Computed values

Within HSE06-D3(BJ)//r²SCAN+rVV10, the reaction O-AlMeCl* + NH3 → O-AlMe(NH2)* + HCl (co-reactant's ligand exchange; following O-H* + AlMe2Cl → O-AlMeCl* + CH4; the grafted Al is bonded to one O and one OH of the surface) on (101) face of α-cristobalite (SiO2) bearing 4.9 single silanols (≡Si–OH) per square nanometre (simulation box cross-sectional area: 1.63 nm2) is found to have a calculated thin-slab band gap including surface states before the reaction of 6.39 eV, an E_HOMO − E_vac of the slab before the reaction step of -7.99 eV and a vacuum-referenced LUMO level of the slab prior to the reaction of -1.60 eV.

Within HSE06-D3(BJ)//r²SCAN+rVV10, the reaction N-H* + AlHMe2 → N-AlMe2* + H2 (first ligand exchange) on β-Si3N4(0001) with respective NH2 and NH surface densities of 6.0 and 6.0 nm⁻² (simulation box cross-sectional area: 1.50 nm2) is found to have a calculated thin-slab band gap including surface states before the reaction of 4.14 eV, an E_HOMO − E_vac of the slab before the reaction step of -4.86 eV, a vacuum-referenced LUMO level of the slab prior to the reaction of -0.72 eV, a calculated band gap of the thin slab at the transition state (surface states included) of 4.60 eV, a calculated E_gap (thin slab, incl. surface states, after reaction, any gas product removed) of 4.14 eV and a post-reaction HOMO level of the slab relative to E_vac (any gaseous by-product removed) of -5.02 eV.

Within HSE06-D3(BJ)//r²SCAN+rVV10, the reaction AlCl3 → AlCl2* + Cl* (dissociative adsorption) on bare Si(100), with buckled dimers (p(2×2)) (1.18 nm² cell) (remark: its k-points omit Γ, so the gap may be too wide; the saddle may be that of another motion) is found to have a calculated band gap of the thin slab at the transition state (surface states included) of 0.81 eV.